Simulation summary

formula  symmetry  system  method  remark  net spin magnetization integrated over the cell [Bohr magnetons]  maximum spin magnetic moment on a single atom [Bohr magnetons]
KNa$_2$ScBr$_6$ (potassium sodium scandium bromide)  R3, rhombohedral  $\mathrm{Zr_{Sc}}$ defect, substituted fraction x = 1/4  PBEsol  -  1  0.620
zinc tantalate (ZnTa$_2$O$_6$)  P4$_2$/mnm, tetragonal  $\mathrm{Ru_{Ta}}$ defect, substituted fraction x = 1/8  r2SCAN+rVV10  -  3  1.741
NaPbIrH$_6$ (sodium lead iridium hydride)  F$\bar{4}$3m, cubic  $\mathrm{Ni_{Ir}}$ defect, substituted fraction x = 1/4  TASK  -  1  0.417
inverse spinel magnesium orthotitanate  Imma, orthorhombic  neutral $\mathrm{Mg_{Ti}}$ defect, simulation box of 28 atoms  WC  -  1.998  0.193
AuGaSe$_2$ (gold gallium selenide)  P4$_2$/m, tetragonal  $\mathrm{P_{Se}}$ defect, substituted fraction x = 1/16  AM05  -  1  0.591
CaGe2O5  P-1  In substituting for Ge (site 1 of 3), 1 in 8  optB88-vdW  -  1  0.219
sodium tantalate (NaTaO$_3$)  Cmcm, orthorhombic  neutral $\mathrm{Ta_{Na}}$ defect (4-fold site), simulation box of 40 atoms  r²SCAN  doubtful: the moment doesn't fit the electron count, so bands are partly filled on this k-mesh  1.778  1.306
alpha-MoO3  Pnma  V substituting for Mo, 25% V  TASK  doubtful  0.989  0.590